DFT results

Fe₂CoGa(111) surface in F4̄3m | DFT (r2SCAN) | γ_surf 2.19 J/m²
Nb6PdPt in Pm-3 | r2SCAN with the coupling to phonons | electronic specific heat coefficient γ calculated with r2SCAN 33.37 mJ/(mol K²)
Y₃RuO₇ in Amm2 | DFT (r2SCAN) | maximum local magnetic moment 1.52 μ_B | magnetisation μ0M 0.00 T | energy advantage of parallel spin alignment over the best alternative arrangement -15 meV per magnetic atom
D019 Mn₃Ga, double counting: fixed, kelvin: 600 | r2SCAN+DMFT at 600 K with a fixed double counting, paramagnetic | PM-state E_gap (DMFT) 0.0 eV; vs measured: Mn3Ga (tetragonal DO22, I4/mmm): band gap = 0 eV (a metal, no gap)